Computed values

formula	space group	method	density of states within about 0.4 eV of the Fermi level [states/eV per atom]
Al1 C1 Nb1 Ti1	P3̄m1, #164	vdW-DF2	0.368